| formula | method | remark | κ_AF(300 K) [W m⁻¹ K⁻¹] | heat diffusivity at 300 K [mm²/s] |
|---|---|---|---|---|
| melt-quenched amorphous HfTiO4 | r2SCAN+rVV10 | a learned potential made the glass; this method failed its lab check; its conductivities tend to be low | 0.904 | 0.345 |
| amorphous Ga8Se62S30 | r2SCAN+rVV10 | a learned potential made the glass; this method failed its lab check; its conductivities tend to be low | 0.139 | 0.104 |
| amorphous Hf50Mg50 oxide | r2SCAN+rVV10 | a learned potential made the glass; this method failed its lab check; its conductivities tend to be low | 0.891 | 0.341 |
| amorphous Si52B28Ge12Sr8 oxide | r2SCAN+rVV10 | a learned potential made the glass; this method failed its lab check; its conductivities tend to be low | 0.671 | 0.390 |
| melt-quenched amorphous InGeSe (atomic ratio In:Ge:Se = 19:47:34) | r2SCAN+rVV10 | a learned potential made the glass; this method failed its lab check; its conductivities tend to be low | 0.238 | 0.155 |
| an amorphous solid of 5.0% Ga, 10.0% Ge, 85.0% Se by atoms | r2SCAN+rVV10 | a learned potential made the glass; this method failed its lab check; its conductivities tend to be low | 0.133 | 0.104 |
| melt-quenched amorphous In–Al–Zn–O (32.5 at.% In, 5.3 at.% Al, 2.8 at.% Zn and 59.4 at.% O) | r2SCAN+rVV10 | a learned potential made the glass; this method failed its lab check; its conductivities tend to be low | 0.798 | 0.316 |
| amorphous Ge40Ga26Se34 | r2SCAN+rVV10 | a learned potential made the glass; this method failed its lab check; its conductivities tend to be low | 0.287 | 0.181 |
| melt-quenched amorphous AgSiS (atomic ratio Ag:Si:S = 20:23:57) | r2SCAN+rVV10 | a learned potential made the glass; this method failed its lab check; its conductivities tend to be low | 0.256 | 0.158 |
| melt-quenched amorphous GeTeS (atomic ratio Ge:Te:S = 5:47:48) | r2SCAN+rVV10 | a learned potential made the glass; this method failed its lab check; its conductivities tend to be low | 0.149 | 0.119 |
| amorphous Zr50Ti40Ba10 oxide | r2SCAN+rVV10 | a learned potential made the glass; this method failed its lab check; its conductivities tend to be low | 0.936 | 0.387 |
| amorphous Al46Lu38Hf16 oxide | r2SCAN+rVV10 | a learned potential made the glass; this method failed its lab check; its conductivities tend to be low | 0.744 | 0.313 |
| melt-quenched amorphous Si–Ba–O–N (35.1 at.% Si, 8.2 at.% Ba, 13 at.% O and 43.6 at.% N) | r2SCAN+rVV10 | a learned potential made the glass; this method failed its lab check; its conductivities tend to be low | 0.813 | 0.438 |
| melt-quenched amorphous SbTeS (atomic ratio Sb:Te:S = 13:49:38) | r2SCAN+rVV10 | a learned potential made the glass; this method failed its lab check; its conductivities tend to be low | 0.147 | 0.118 |
| melt-quenched amorphous In–Si–Mg–O (24.4 at.% In, 8 at.% Si, 7.6 at.% Mg and 60.1 at.% O) | r2SCAN+rVV10 | a learned potential made the glass; this method failed its lab check; its conductivities tend to be low | 0.705 | 0.294 |
| melt-quenched amorphous Si–Ge–Nb–Ga–O (18.2 at.% Si, 6.3 at.% Ge, 5 at.% Nb, 3.6 at.% Ga and 66.9 at.% O) | r2SCAN+rVV10 | a learned potential made the glass; this method failed its lab check; its conductivities tend to be low | 0.671 | 0.379 |
| melt-quenched amorphous GeSbTeS (atomic ratio Ge:Sb:Te:S = 19:36:28:17) | r2SCAN+rVV10 | a learned potential made the glass; this method failed its lab check; its conductivities tend to be low | 0.147 | 0.115 |
| melt-quenched amorphous Mg–Hf–Zr–O (17.6 at.% Mg, 12.2 at.% Hf, 9.4 at.% Zr and 60.8 at.% O) | r2SCAN+rVV10 | a learned potential made the glass; this method failed its lab check; its conductivities tend to be low | 0.957 | 0.370 |
| melt-quenched amorphous Sn–In–Ga–O (22.1 at.% Sn, 7.5 at.% In, 6 at.% Ga and 64.4 at.% O) | r2SCAN+rVV10 | a learned potential made the glass; this method failed its lab check; its conductivities tend to be low | 0.837 | 0.334 |
| melt-quenched amorphous Si–Mg–Al–O (19.1 at.% Si, 10.3 at.% Mg, 8.8 at.% Al and 61.8 at.% O) | r2SCAN+rVV10 | a learned potential made the glass; this method failed its lab check; its conductivities tend to be low | 1.06 | 0.501 |
| melt-quenched amorphous Hf–Sr–O (20.9 at.% Hf, 18.6 at.% Sr and 60.5 at.% O) | r2SCAN+rVV10 | a learned potential made the glass; this method failed its lab check; its conductivities tend to be low | 0.659 | 0.304 |
| amorphous Al65Hf35 oxide | r2SCAN+rVV10 | a learned potential made the glass; this method failed its lab check; its conductivities tend to be low | 0.980 | 0.390 |
| amorphous Ge50S25Se25 | r2SCAN+rVV10 | a learned potential made the glass; this method failed its lab check; its conductivities tend to be low | 0.225 | 0.147 |
| melt-quenched amorphous Ta–Nb–O (21.7 at.% Ta, 6.9 at.% Nb and 71.4 at.% O) | r2SCAN+rVV10 | a learned potential made the glass; this method failed its lab check; its conductivities tend to be low | 0.691 | 0.322 |
| melt-quenched amorphous Sn–Ga–Al–Zn–O (16 at.% Sn, 13.8 at.% Ga, 4.9 at.% Al, 2.6 at.% Zn and 62.7 at.% O) | r2SCAN+rVV10 | a learned potential made the glass; this method failed its lab check; its conductivities tend to be low | 0.822 | 0.328 |
| melt-quenched amorphous Ga–Si–O (30.3 at.% Ga, 8.1 at.% Si and 61.6 at.% O) | r2SCAN+rVV10 | a learned potential made the glass; this method failed its lab check; its conductivities tend to be low | 0.763 | 0.328 |
| melt-quenched amorphous SbTeSe (atomic ratio Sb:Te:Se = 30:24:46) | r2SCAN+rVV10 | a learned potential made the glass; this method failed its lab check; its conductivities tend to be low | 0.163 | 0.130 |
| amorphous Si73Al27 oxynitride with 21% N | r2SCAN+rVV10 | a learned potential made the glass; this method failed its lab check; its conductivities tend to be low | 1.05 | 0.542 |
| melt-quenched amorphous Hf–Ta–O (26.5 at.% Hf, 5.8 at.% Ta and 67.6 at.% O) | r2SCAN+rVV10 | a learned potential made the glass; this method failed its lab check; its conductivities tend to be low | 0.815 | 0.323 |
| amorphous La74Al15Zr6Hf5 oxide | r2SCAN+rVV10 | a learned potential made the glass; this method failed its lab check; its conductivities tend to be low | 0.743 | 0.345 |
| melt-quenched amorphous GeTeSe (atomic ratio Ge:Te:Se = 33:61:6) | r2SCAN+rVV10 | a learned potential made the glass; this method failed its lab check; its conductivities tend to be low | 0.134 | 0.112 |
| amorphous La58Hf42 oxynitride with 30% N | r2SCAN+rVV10 | a learned potential made the glass; this method failed its lab check; its conductivities tend to be low | 0.724 | 0.343 |